Computed values

Crystal	Space group	Functional	Result	experimental value
Sn3P4O14	P-1, triclinic	r2SCAN+rVV10 shifted to the HSE06 gap	refractive index for 589 nm light polarised at an angle of 19° to the b-axis 1.68; 589 nm refractive index for polarization 12° off the c-axis 1.73; refractive index for 589 nm light polarised at an angle of 9° to the a-axis 1.74	-
K2AgMgBr5	Cmc21	r2SCAN+rVV10 shifted to the HSE06 gap	refractive index na at 589 nm 1.84; n (E ∥ b, λ = 589 nm) 1.83; refractive index along the c axis at 589 nm 1.82	-
C24H32N2NiO10	P-1, triclinic	r2SCAN+rVV10 shifted to the HSE06 gap	589 nm refractive index for polarization 49° off the c-axis 1.51; refractive index for 589 nm light polarised at an angle of 27° to the b-axis 1.81; 589 nm refractive index for polarization 41° off the c-axis 1.97	-
K3NaOsO6	R-3c	r2SCAN shifted to the HSE06 gap	n⊥c (λ = 589 nm) 2.30; refractive index along the c axis at 589 nm 2.31	-
C13H15NO5	P-1, triclinic	r2SCAN+rVV10 shifted to the HSE06 gap	refractive index for 589 nm light polarised at an angle of 43° to the b-axis 1.54; refractive index for 589 nm light polarised at an angle of 23° to the a-axis 1.84; 589 nm refractive index for polarization 29° off the c-axis 2.12	-
PaIn3Sr2Se6	C2/m, monoclinic	r2SCAN+rVV10 shifted to the HSE06 gap	refractive index na at 589 nm 3.00; n (E ∥ b, λ = 589 nm) 3.01; n(589 nm, E ⊥ ab) 3.38	-
IrRuBa3LiO9	P6_3mc, hexagonal	r2SCAN shifted to the HSE06 gap	n⊥c (λ = 589 nm) 2.92; refractive index along the c axis at 589 nm 4.28	-
MoGaNa2F8	Cmmm, orthorhombic	r2SCAN+U shifted to the HSE06 gap	refractive index na at 589 nm 1.50; n (E ∥ b, λ = 589 nm) 1.46; refractive index along the c axis at 589 nm 1.50	-
Ge3F8	P21/c	r2SCAN+rVV10 shifted to the HSE06 gap	refractive index for 589 nm light polarised at an angle of 13° to the a-axis 1.66; n (E ∥ b, λ = 589 nm) 1.68; 589 nm refractive index for polarization 35° off the c-axis 1.70	-
RhCu3K2F12	C2, monoclinic	r2SCAN shifted to the HSE06 gap	refractive index at 589 nm approximately along c* 0.49; n (E ∥ b, λ = 589 nm) 0.50; refractive index for 589 nm light polarised at an angle of 4° to the a-axis 0.77	-
AgGeTe3	Cc, monoclinic	r2SCAN+rVV10 shifted to the HSE06 gap	589 nm refractive index for polarization 34° off the c-axis 4.42; n (E ∥ b, λ = 589 nm) 4.03; refractive index for 589 nm light polarised at an angle of 24° to the a-axis 4.26	-
C11H14N2OS	P-1	r2SCAN+rVV10 shifted to the HSE06 gap	refractive index for 589 nm light polarised at an angle of 35° to the a-axis 1.74; 589 nm refractive index for polarization 44° off the c-axis 1.84; refractive index for 589 nm light polarised at an angle of 41° to the b-axis 1.90	-
NpPm3K3S8	R-3m, rhombohedral	r2SCAN+rVV10 shifted to the HSE06 gap	n⊥c (λ = 589 nm) 2.17; refractive index along the c axis at 589 nm 2.01	-
In5Se5Cl	P2_1/m, monoclinic	r2SCAN+rVV10 shifted to the HSE06 gap	n (E ∥ b, λ = 589 nm) 3.28; refractive index along the c axis at 589 nm 3.36; refractive index at 589 nm normal to the bc plane 3.62	-
CuLu2CsS4	Cmcm, orthorhombic	r2SCAN shifted to the HSE06 gap	refractive index na at 589 nm 2.56; n (E ∥ b, λ = 589 nm) 2.45; refractive index along the c axis at 589 nm 2.59	-
RbNa2GaO3	Cmcm	r2SCAN shifted to the HSE06 gap	refractive index na at 589 nm 1.72; n (E ∥ b, λ = 589 nm) 1.70; refractive index along the c axis at 589 nm 1.71	-
HgCd3Te4	P-4m2	r2SCAN+rVV10 shifted to the HSE06 gap	n⊥c (λ = 589 nm) 3.23; refractive index along the c axis at 589 nm 3.18	-
Bi4V2O11	C2	r2SCAN shifted to the HSE06 gap	n (E ∥ b, λ = 589 nm) 2.46; refractive index for 589 nm light polarised at an angle of 26° to the a-axis 2.55; 589 nm refractive index for polarization 26° off the c-axis 2.58	Bi2VO5.5 (alloy): refractive index = 2.4 (film, at 532 nm)
IrTlNa2F8	Cmmm, orthorhombic	r2SCAN shifted to the HSE06 gap	refractive index na at 589 nm 1.62; n (E ∥ b, λ = 589 nm) 1.61; refractive index along the c axis at 589 nm 2.77	-
ScMnLiF6	P-31c, trigonal	r2SCAN+U shifted to the HSE06 gap	n⊥c (λ = 589 nm) 1.51; refractive index along the c axis at 589 nm 1.49	-
(NO2)TaF6	Cmmm	r2SCAN+rVV10 shifted to the HSE06 gap	refractive index na at 589 nm 1.48; n (E ∥ b, λ = 589 nm) 1.73; refractive index along the c axis at 589 nm 1.50	-
Sr3CdRhO6	R-3c	r2SCAN shifted to the HSE06 gap	n⊥c (λ = 589 nm) 1.11; refractive index along the c axis at 589 nm 0.50	-
AlNS2Cl6	P2_1/m, monoclinic	r2SCAN+rVV10 shifted to the HSE06 gap	refractive index for 589 nm light polarised at an angle of 36° to the a-axis 1.85; n (E ∥ b, λ = 589 nm) 2.07; 589 nm refractive index for polarization 28° off the c-axis 2.26	-
Sr3B4H12O3	Cmc2_1, orthorhombic	r2SCAN shifted to the HSE06 gap	refractive index na at 589 nm 1.64; n (E ∥ b, λ = 589 nm) 1.63; refractive index along the c axis at 589 nm 1.63	-